BN (F-43m, No. 216), vacancy-Si pair (VN–SiB), charge 0, spin 1, about C3v symmetry, nucleus: B with 4 N at 1.55 to 1.58 Å, 2.65 Å from the atom with the most spin, mean of 6 alike; PBEsol on HSE06 geometries; a_iso(¹¹B) 2.35 MHz; A_dip(¹¹B) (A∥ = A_iso + 2A_dip) 0.67 MHz; ¹¹B quadrupolar coupling constant C_Q 0.14 MHz; Voronoi spin population of the atom 0.005 electrons